First-principles data

compound; symmetry; system; functional; remark; result
ordered In₀.₅Ga₀.₅S₀.₅Se₀.₅; -; ultrathin sheet, +0.5% equibiaxial in-plane strain; DFT-r2SCAN; -; "energy difference ΔE with respect to the unstrained lattice 0.366 meV per atom; average in-plane stress (tensile positive) 0.453 N/m; hole eff. mass (directional harmonic avg.) 2.796 mₑ"
ordered InGa₀.₅Al₁.₅PN₂; P1; under biaxial strain of +3.6% in the (001) plane, other dimensions fixed; PET-OMat-S+D3(BJ) (machine-learned potential); -; "energy difference ΔE with respect to the unstrained lattice 32.42 meV per atom; average in-plane stress (tensile positive) 9.076 GPa"
AlN (aluminum nitride); F-43m; under uniaxial strain of +2% in the [001] direction; RPBE; -; "energy difference ΔE with respect to the unstrained lattice 2.543 meV per atom; applied uniaxial stress (σ > 0 for tension) 3.881 GPa"
CsB₂C₆; Amm2; under uniaxial strain of -0.8% in the [010] direction; PET-OMat-S (machine-learned potential); -; "energy difference ΔE with respect to the unstrained lattice 1.207 meV per atom; applied uniaxial stress (σ > 0 for tension) -2.980 GPa"
HfZr3Ti2N6; Amm2; +3% biaxial strain in the (001) plane; MACE-MPA-0 (machine-learned potential); -; "energy difference ΔE with respect to the unstrained lattice 31.10 meV per atom; average in-plane stress (tensile positive) 13.60 GPa"
In₃NPAs; Imm2; [010]–[001] shear strain: +6.75%; PET-MAD-S 1.6+D3(BJ) (machine-learned potential); -; "energy difference ΔE with respect to the unstrained lattice 14.17 meV per atom; shearing stress 2.969 GPa"
wurtzite InAs; P6₃mc; +1.5% (0001) biaxial strain; GFN1-xTB (tight binding); -; "energy difference ΔE with respect to the unstrained lattice 3.422 meV per atom; average in-plane stress (tensile positive) 1.305 GPa"
MoVS₄ (molybdenum vanadium sulfide); -; ultrathin sheet, uniaxially strained in-plane by -1.6%, normal to a shortest lattice vector; SevenNet-l3i5 (machine-learned potential); -; "energy difference ΔE with respect to the unstrained lattice 2.186 meV per atom; σ2D (uniaxial, tensile positive) -1.467 N/m"
Ba₂TiSnO₆ (barium titanium tin oxide); P4/mmm; -1% (001) biaxial strain; rigid-ion Morse (force field); -; "energy difference ΔE with respect to the unstrained lattice 2.210 meV per atom; average in-plane stress (tensile positive) -2.678 GPa"
ZnSiO₃; C2/m; under uniaxial strain of +3% in the [010] direction; DFT-r2SCAN; -; "energy difference ΔE with respect to the unstrained lattice 7.871 meV per atom; applied uniaxial stress (σ > 0 for tension) 8.649 GPa"
V₂HfTa₂C₅ (vanadium hafnium tantalum carbide); Immm; +1.6% (010) biaxial strain; DFT-PBEsol; -; "energy difference ΔE with respect to the unstrained lattice 11.23 meV per atom; average in-plane stress (tensile positive) 10.99 GPa"
tetragonal CaTiO₃ perovskite; -; under uniaxial strain of +1.5% in the [100] direction; rigid-ion Morse (force field); -; "energy difference ΔE with respect to the unstrained lattice 1.871 meV per atom; applied uniaxial stress (σ > 0 for tension) 3.534 GPa"
Tl-2201 (Tl₂Ba₂CuO₆); I4/mmm; under uniaxial strain of +4.5% in the [110] direction; PET-MAD-S 1.6 (machine-learned potential); -; "energy difference ΔE with respect to the unstrained lattice 10.39 meV per atom; applied uniaxial stress (σ > 0 for tension) 4.500 GPa"
CuAlTe₂ (copper aluminum telluride); -; ultrathin sheet, uniaxially strained in-plane by +6%, normal to a shortest lattice vector, remaining dimensions unchanged; PET-MAD-S 1.6 (machine-learned potential); -; "energy difference ΔE with respect to the unstrained lattice 19.99 meV per atom; σ2D (uniaxial, tensile positive) 2.453 N/m"
3C-SiC; F-43m; +1% biaxial strain in the (111) plane; DFT-PBEsol; -; "energy difference ΔE with respect to the unstrained lattice 3.568 meV per atom; average in-plane stress (tensile positive) 5.691 GPa"
ordered W₀.₅Mo₀.₅O₃; Amm2; under uniaxial strain of -1.5% in the [010] direction; DFT-r2SCAN; -; "energy difference ΔE with respect to the unstrained lattice 1.416 meV per atom; applied uniaxial stress (σ > 0 for tension) -1.909 GPa"
KNbSe₂ (potassium niobium selenide); P6₃/mmc; -2% (0001) biaxial strain; PET-OMAD-S (machine-learned potential); -; "energy difference ΔE with respect to the unstrained lattice 8.186 meV per atom; average in-plane stress (tensile positive) -2.988 GPa"
cubic WO₃; -; under biaxial strain of +1.5% in the (001) plane, other dimensions fixed; BLYP; -; "energy difference ΔE with respect to the unstrained lattice 11.87 meV per atom; average in-plane stress (tensile positive) 8.414 GPa"
SnSeTe; -; ultrathin sheet, +3.6% equibiaxial in-plane strain; DFT-r2SCAN; doubtful; energy difference ΔE with respect to the unstrained lattice 23.41 meV per atom
Cu₃AsS₄; Pmn2₁; +0.8% (001) biaxial strain; PBEsol+D3(BJ); -; "energy difference ΔE with respect to the unstrained lattice 1.073 meV per atom; average in-plane stress (tensile positive) 1.263 GPa"
Sn3Si7; I-4m2; +1.5% uniaxial strain along [001]; PET-OMAD-S (machine-learned potential); -; "energy difference ΔE with respect to the unstrained lattice 0.970 meV per atom; applied uniaxial stress (σ > 0 for tension) 0.924 GPa"
Be5Fe2Al4; C2/m; -3.6% biaxial strain in the (001) plane, other dimensions held; DFT-PBE; doubtful; energy difference ΔE with respect to the unstrained lattice 34.40 meV per atom
Na4Au3; Cmmm; -0.5% biaxial strain in the (001) plane; MACE-MPA-0 (machine-learned potential); -; "energy difference ΔE with respect to the unstrained lattice 0.153 meV per atom; average in-plane stress (tensile positive) -0.218 GPa"
ordered Ge₀.₇₅Si₀.₂₅; P-6m2; under uniaxial strain of +1.5% in the [0001] direction; GFN1-xTB (tight binding); -; "energy difference ΔE with respect to the unstrained lattice 1.881 meV per atom; applied uniaxial stress (σ > 0 for tension) 1.681 GPa"